Computed values

We ran band alignment (HSE06, as a correction to r²SCAN+rVV10) on the (001) surface of GeSi2O6 in C2 (against: CdTe) and found that its ΔE$_{c}$ relative to CdTe (HSE06, most stable surface) is 1.22 eV, its hybrid-functional (HSE06) hole barrier ΔE$_{v}$ from CdTe for the most stable surface is 4.01 eV and its HSE06 limiting barrier height for carriers from CdTe is 1.22 eV.
We ran band alignment (HSE06, as a correction to r²SCAN+rVV10) on the (1 0 0) face of BiNaO$_{4}$Ti in P2$_{1}$/c, No. 14 (against: CdTe) and found that its ΔE$_{c}$ relative to CdTe (HSE06, most stable surface) is 2.52 eV, its hybrid-functional (HSE06) hole barrier ΔE$_{v}$ from CdTe for the most stable surface is -0.15 eV and its HSE06 limiting barrier height for carriers from CdTe is -0.15 eV.
When the (0001) face of FHMg$_{9}$O$_{11}$Zn$_{2}$ in R$\bar{3}$m, No. 166 (against: CdTe) is calculated with band alignment (HSE06, as a correction to r²SCAN+rVV10), the ΔE$_{c}$ relative to CdTe (HSE06, most stable surface) is 0.30 eV, the hybrid-functional (HSE06) hole barrier ΔE$_{v}$ from CdTe for the most stable surface is 2.51 eV and the HSE06 limiting barrier height for carriers from CdTe is 0.30 eV.
We ran band alignment (HSE06, as a correction to r²SCAN+rVV10) on the (11$\bar{2}$0) face of F$_{6}$SnSr in P$\bar{3}$1c, No. 163 (against: CdTe) (remark: about 0.5 eV more on a face of like energy) and found that its ΔE$_{c}$ relative to CdTe (HSE06, most stable surface) is 0.21 eV and its HSE06 limiting barrier height for carriers from CdTe is 0.21 eV.
When the (0 0 1) face of Cl$_{9}$H$_{4}$Mn$_{2}$NRb$_{4}$ in I$\bar{4}$m2, No. 119 (against: CdTe) is calculated with band alignment (HSE06, as a correction to r²SCAN+rVV10), the ΔE$_{c}$ relative to CdTe (HSE06, most stable surface) is 3.29 eV, the hybrid-functional (HSE06) hole barrier ΔE$_{v}$ from CdTe for the most stable surface is 0.35 eV and the HSE06 limiting barrier height for carriers from CdTe is 0.35 eV.